DFT results

La3Sc3Tl2C2 [P-4m2] (-3% biaxial strain in the (001) plane) was studied in PET-OMat-S (machine-learned potential), where its volume equals 22.9 Å³ per atom. Mg1 S2 Sn1 [P4mm] was studied in rev-vdW-DF2, where its volume equals 24.4 Å³ per atom. Within HSE03, Cd1 Mg1 O3 Zn1 [Cm] (+3% [010]/[001] shear strain) is found to have a theoretical band gap of 2.18 eV. GeSiO4 [P21] (-1% biaxial strain in the (001) plane) was studied in HSE06@PBE, where its theoretical smallest direct gap equals 6.104 eV.